DFT results

formula, symmetry, system, method, remark, result
α-aluminium oxide, -, "Mg–Zr defect pair (Mg_Al–Zr_Al), charge +1, spin 1/2, about C1 symmetry, nucleus: O with 4 Al at 1.89 to 2.07 Å, 2.37 Å from the atom with the most spin", DD-PBE0 on HSE06 geometries, -, isotropic ¹⁷O hyperfine coupling a -41.8 MHz; axial ¹⁷O hyperfine coupling b (A∥ = a + 2b) -47.1 MHz; quadrupole coupling eQVzz/h of ¹⁷O -3.18 MHz; net spin on the atom (in its Voronoi cell) 0.276 electrons
cubic yttrium(III) oxide, -, "H–H defect pair (Hᵢ–Hᵢ), charge +1, spin 1/2, about C1 symmetry, nucleus: O with 4 Y at 2.24 to 2.32 Å and 1 H at 2.54 Å, 2.54 Å from the atom with the most spin", HSE06, this charge is never the stable one, isotropic ¹⁷O hyperfine coupling a -12.8 MHz; axial ¹⁷O hyperfine coupling b (A∥ = a + 2b) -9.08 MHz; quadrupole coupling eQVzz/h of ¹⁷O -1.22 MHz; field-gradient asymmetry η 0.44; net spin on the atom (in its Voronoi cell) 0.051 electrons; net s spin on the atom (in its PAW sphere) 0.002 electrons
bixbyite indium sesquioxide, No. 206, "C-for-O substitution (C_O), charge +3, spin 1/2, about C1 symmetry, nucleus: O with 4 In at 2.16 to 2.24 Å, 3.35 Å from the atom with the most spin", HSE06, this charge is never the stable one, isotropic ¹⁷O hyperfine coupling a -52.8 MHz; axial ¹⁷O hyperfine coupling b (A∥ = a + 2b) -8.09 MHz; quadrupole coupling eQVzz/h of ¹⁷O 1.58 MHz; field-gradient asymmetry η 0.32; net spin on the atom (in its Voronoi cell) 0.061 electrons; net s spin on the atom (in its PAW sphere) 0.006 electrons
monoclinic ZrO2, P21/c, "Al on Zr's site next to Ge on Zr's site, charge 0, spin 1/2, about C1 symmetry, nucleus: O with 1 Al at 1.93 Å and 1 Zr at 2.21 Å, with the most spin", PBEsol on HSE06 geometries, "a lower, rearranged state exists", isotropic ¹⁷O hyperfine coupling a -31.1 MHz; axial ¹⁷O hyperfine coupling b (A∥ = a + 2b) -98.1 MHz; quadrupole coupling eQVzz/h of ¹⁷O -10.5 MHz; net spin on the atom (in its Voronoi cell) 0.657 electrons